* gas-phase dissociative electron attachment e⁻ + La(NMe2)2(OH) → La(NMe2)(OH)⁻ + NMe2: CCSD(T)//ωB97X-D3(BJ) (remark: not checked against measurements) thermochemical threshold energy at 0 K 2.60 eV
* gas-phase dissociative electron attachment e⁻ + FeCpEt(CO)2 → FeCp(CO)2⁻ + C2H5: r2SCAN-D4//ωB97X-D3(BJ) (remark: not checked against measurements; the double hybrid and the other functionals disagree) thermochemical threshold energy at 0 K 0.21 eV
* gas-phase dissociative ionization e⁻ + Co(CO)2(NO)(PMe3) → Co(CO)(NO)(PMe3) + CO⁺ + 2 e⁻: r2SCAN-D4//ωB97X-D3(BJ) (remark: not checked against measurements) thermochemical threshold energy at 0 K 15.99 eV
* gas-phase dissociative ionization e⁻ + Se(NH2)(NEt2) → Se(NH2)⁺ + NEt2 + 2 e⁻: r2SCAN-D4//ωB97X-D3(BJ) (remark: not checked against measurements) thermochemical threshold energy at 0 K 10.29 eV
* gas-phase ion-pair formation e⁻ + Mn(OH)(Me-amd) → Mn(Me-amd)⁺ + OH⁻ + e⁻, Me-amd: N,N'-dimethylacetamidinato: B2GP-PLYP-D3(BJ)//ωB97X-D3(BJ) (remark: not checked against measurements) thermochemical threshold energy at 0 K 8.61 eV
* the gas-phase dissociative ionization e⁻ + Co(vtms)(CO)2(NO) → Co(vtms)(CO)2 + NO⁺ + 2 e⁻, vtms: vinyltrimethylsilane: ωB97M-V//ωB97X-D3(BJ) (remark: not checked against measurements; spin-contaminated) thermochemical threshold energy at 0 K 10.44 eV
* gas-phase dissociative ionization e⁻ + Fe(dmbd)(CO)3 → Fe(CO)3⁺ + dmbd + 2 e⁻, dmbd: 2,3-dimethylbutadiene: PBE0-D3(BJ)//ωB97X-D3(BJ) (remark: not checked against measurements) thermochemical threshold energy at 0 K 9.44 eV
* gas-phase dissociative ionization e⁻ + Co(acac)(C2H4) → Co(acac)⁺ + C2H4 + 2 e⁻, acac: acetylacetonato: PBE0-D3(BJ)//ωB97X-D3(BJ) (remark: not checked against measurements) thermochemical threshold energy at 0 K 8.24 eV
* gas-phase ion-pair formation e⁻ + La(NMe2)2(OH) → La(NMe2)(OH)⁺ + NMe2⁻ + e⁻: r2SCAN-D4//ωB97X-D3(BJ) (remark: not checked against measurements) thermochemical threshold energy at 0 K 7.39 eV
* gas-phase dissociative ionization e⁻ + YH(NEtMe)2 → Y(NEtMe)2 + H⁺ + 2 e⁻: PBE0-D3(BJ)//ωB97X-D3(BJ) (remark: not checked against measurements) thermochemical threshold energy at 0 K 16.56 eV
* dissociative electron ionization of gas-phase AlCl3(py) in which the charge goes to the released pyridine, with neutral AlCl3 and 2 outgoing electrons, py: pyridine: CCSD(T)//ωB97X-D3(BJ) (remark: not checked against measurements) thermochemical threshold energy at 0 K 10.96 eV
* the gas-phase dissociative electron attachment e⁻ + PH2(NiPr2) → PH(NiPr2) + H⁻: CCSD(T)//ωB97X-D3(BJ) (remark: not checked against measurements) thermochemical threshold energy at 0 K 2.35 eV
* gas-phase dissociative electron attachment e⁻ + MgCp(vinyl) → Mg(vinyl) + Cp⁻: ωB97M-V//ωB97X-D3(BJ) (remark: not checked against measurements) thermochemical threshold energy at 0 K 1.90 eV
* the gas-phase dissociative electron attachment e⁻ + CoCp(C2Me2)(CO) → CoCp(C2Me2)⁻ + CO, C2Me2: 2-butyne: ωB97M-V//ωB97X-D3(BJ) (remark: not checked against measurements) thermochemical threshold energy at 0 K -0.07 eV
* gas-phase dissociative electron attachment e⁻ + BMe3(thf) → BMe2(thf)⁻ (as loosely held pieces) + CH3, thf: tetrahydrofuran: r2SCAN-D4//ωB97X-D3(BJ) (remark: not checked against measurements) thermochemical threshold energy at 0 K 4.19 eV
* gas-phase dissociative electron attachment e⁻ + Pt(OH)(acac) → Pt(acac)⁻ + OH, acac: acetylacetonato: r2SCAN-D4//ωB97X-D3(BJ) (remark: not checked against measurements) thermochemical threshold energy at 0 K 2.45 eV